Computed values

With ωB97M-V//PBE0-D3(BJ), we obtain for the gas-phase reaction Al(N(CH3)2)2(CH3O) → Al(N(CH3)2)(CH3O) + N(CH3)2 (remark: not checked against measurements) a reaction enthalpy at 298 K of 388.2 kJ/mol. With HSE06 (relaxed in HSE06), we obtain for an O2 molecule at an interstitial site in amorphous InGaZnO with an In:Ga:Zn ratio of 1:3:6 (at a site beside a void where it rests at charge 0 as a triplet O2 molecule, with O bonded to Zn at 2.32 Å, and O bonded to no metal) (remark: a learned potential made the glass; not checked against measurements, and a related check on crystals missed; one site in one model; includes a lasting rearrangement of the glass) a transition level below conduction band (0/-2) of 0.96 eV and a transition level below conduction band (-1/-2) of 0.74 eV. Calculations on gaseous SiCpCl2⁻ (singlet, anion of: dichloro(cyclopentadienyl)silicon) with ωB97X-D3(BJ) yield a shortest Si-C distance (center to ligand) of 2.038 Å, a longest Si-C distance (center to ligand) of 3.426 Å, a Si-Cl distance (center to ligand) of 2.217 Å, a Cl-Si-Cl angle of 96 degrees and a Cl-Si-Cp angle of 111 degrees. Calculations on W(CH3)5/t-WSi2(112) (Si-terminated) with rev-vdW-DF2 yield a shortest bond from adsorbate W to surface W of 2.69 Å, a shortest bond from adsorbate W to surface Si of 2.76 Å, a shortest bond from adsorbate C to surface Si of 1.90 Å, a longest W-C bond length within the adsorbate of 2.57 Å, a longest W-H bond length within the adsorbate of 2.09 Å and a C-H bond length within the adsorbate of 1.17 Å. With r²SCAN+rVV10, we obtain for an S atom (bonded to 2 H, and to 2 Ru of the surface) of intact adsorbed H2S on bare, unpassivated (110) RuAl (coverage 1.00 per nm²) (remark: at best metastable, as a reacted form is lower) a bond length S-H of 1.36 Å, a bond length S-Ru (to the surface) of 2.31 Å and a height above the adsorbate-free surface's top heavy atom of 1.9 Å. Calculations on SnO2 (P42/mnm) with Mo on 2.08% of the Sn sites (5.7×10²⁰ cm⁻³) (periodic array of neutral dopants, at the undoped r2SCAN lattice, no spin-orbit coupling) with LAK on r²SCAN geometries (remark: not checked against measurements) yield a dopant scattering potential for electrons (rms matrix element times cell volume, between states 0.57 Å⁻¹ apart and 1.07 eV from the band edge) of 78 eV Å³. With r2SCAN meta-GGA, we obtain for a freestanding 1.06-nm-thick (100)-oriented thin film of TiN in Fm-3m (5 atomic layers) a relaxed interlayer spacing (layers 1 and 2 from the top) of 2.091 Å, a relaxed interlayer spacing (layers 2 and 3 from the top) of 2.122 Å and a relaxed interlayer spacing (layers 3 and 4 from the top) of 2.122 Å. Calculations on the reaction 3/2 RhSi(s) + Rh(CH2CHCH2)3(g) → 1/2 Rh5Si3(s) + 21/4 C(s) + 15/4 CH4(g) with r²SCAN+rVV10//rev-vdW-DF2 (remark: this method missed its lab check, putting depositions too far uphill) yield an electronic reaction energy of -5.97 eV, a reaction free energy with each gas at 1 bar (200 °C) of -7.71 eV, a reaction free energy with each gas at 1 bar (300 °C) of -8.04 eV and a reaction free energy with each gas at 1 bar (400 °C) of -8.36 eV. With RPBE, we obtain for H trapped at a vacancy in Fe in Im-3m (ferromagnetic, H next to 5 Fe, including the vacancy's formation, H taken from H2 gas) (remark: not checked against measurements) a solution energy (without zero-point energy) of 1.78 eV and a solution energy (with zero-point energy) of 1.78 eV. With r²SCAN-D4/SMD//B3LYP-D4, we obtain for aqueous Ge–Ge bond scission in the Ge model cluster GeH2F–GeH3 by HF (3 further explicit waters, etchant at 1 mol/L, associative path) (remark: this method missed its lab check) a Gibbs energy of the reactant complex relative to the separated reactants (25 °C) of 24.1 kJ/mol, a Gibbs energy of the intermediate relative to the separated reactants (adduct, 25 °C) of 37.5 kJ/mol, a Gibbs energy of the second transition state relative to the separated reactants (Ge-Ge breaks and H transfer, 25 °C) of 129.3 kJ/mol and a Gibbs energy of the product complex relative to the separated reactants (25 °C) of 14.6 kJ/mol. With a collision-limit estimate on PBE0-D3(BJ), we obtain for the gas-phase reaction V(nPr)Cl3 → VCl3 + nPr (remark: not checked against measurements) a log10 of an upper bound on the high-pressure rate constant in s⁻¹ (200 °C) of 1.8, a log10 of an upper bound on the high-pressure rate constant in s⁻¹ (300 °C) of 4.9 and a log10 of an upper bound on the high-pressure rate constant in s⁻¹ (400 °C) of 7.0. Calculations on Mg2Cu in Fddd (r2SCAN structure, axes a < b < c) with DFT (PBEsol) yield a ballistic conductance per area (across the (111) plane) of 0.596 ×10¹⁵ S/m².